When rhombohedral PbGeTe2 in No. 160 is calculated with r2SCAN+rVV10, the ΔHf is -0.23 eV per atom.
When Bi2MnSnS6 in C2/m is calculated with r²SCAN, the magnetic moment per atom is 0.00 μB per atom.
We ran r²SCAN on monoclinic Al13In6Sc2Mn3O36 in No. 8 and found that its ΔHf is -2.75 eV per atom.
When monoclinic TaMg in No. 11 is calculated with r²SCAN, the magnetic moment per atom is 0.00 μB per atom.
When monoclinic Ni3GeO5 in No. 12 is calculated with r2SCAN+U, the ΔHf is -1.44 eV per atom.
We ran r²SCAN on orthorhombic GeMo2N4 in No. 43 and found that its ΔHf is -0.39 eV per atom.
When orthorhombic CaLiAs in No. 62 is calculated with r2SCAN+rVV10, the density is 3.34 g/cm³, the decomposition energy (negative if stable) is -85 meV per atom and the cohesive energy per atom is 3.54 eV per atom.
When cubic Re2Y2O7 in No. 227 is calculated with HSE06, the computed lowest direct bandgap is 2.39 eV.
When Pt4Au5P in P-3m1 is calculated with r²SCAN, the atomic volume is 16.3 Å^3/atom.
We ran PET-OMat, harmonic, on a structure that the potential relaxed and DFT didn't on monoclinic FeCoSr4N4 in No. 11 and found that its wavenumber of the lowest-lying q = 0 optical phonon computed with an ML potential (negative for an unstable mode) is 24 cm-1, its MLIP highest zone-center phonon frequency without the non-analytical correction is 838 cm-1, its lowest phonon frequency at cell-doubling wavevectors from a machine-learning potential (negative if imaginary) is 12 cm-1, its MLIP minimum phonon frequency ω_min (negative if imaginary, otherwise 0) is 0 cm-1, its maximum phonon frequency (machine-learning potential) is 838 cm-1 and its MLIP-predicted mean phonon wavenumber is 245 cm-1.
When LaZr2TiN5 in P21 is calculated with r²SCAN, the atomic volume is 13.2 Å^3/atom.
We ran r2SCAN+rVV10 on CsGaPo2 in C2/c and found that its magnetic moment per atom is 0.00 μB per atom.